First-principles data

electron-induced loss of a singly charged chlorine cation from gas-phase TaCl3(NH2) leaving neutral TaCl2(NH2) and 2 free electrons / ωB97M-V//ωB97X-D3(BJ) (remark: not checked against measurements; a ground state's spin is unsure; spin-contaminated) / thermochemical threshold energy at 0 K 17.39 eV
CCHCHCHC(ads) on O-precovered Mo(110) with an O areal density of 10.7 × 10^14 cm⁻², in-plane cell area 1.12 nm² / RPBE//rev-vdW-DF2 (remark: the same calculation in rev-vdW-DF2 missed its lab check on clean surfaces; the layer rearranges into a higher form than its reference, and a lower one may exist; the layer has a lower arrangement that the search missed) / formation energy (against CH4(g) and H2(g)) 6.82 eV / change in adsorption energy from the clean surface (positive if weaker) 1.54 eV
tetragonal Al2Cu (I4/mcm, #140), Cr substitutional on Cu / DFT (r2SCAN) (remark: not checked against measurements) / solution energy (against bulk Cr and bulk Cu) 1.02 eV
TS for N penetration into the Al/Sc-terminated Al3Sc(111) surface, the most weakly bound atom of an adsorbed layer of 4.6 N atoms/nm² (4 per cell), with the others left on the surface, between its most stable site up to 2.15 Å deep and that 2.15 to 4.3 Å deep / rev-vdW-DF2 / height of N above the clean surface's top atoms -3.71 Å / distance from N to the nearest Al 1.83 Å / distance from N to the nearest Sc 2.13 Å / distance from N to the nearest other N of the layer 5.24 Å / Bader charge of N -2.18 e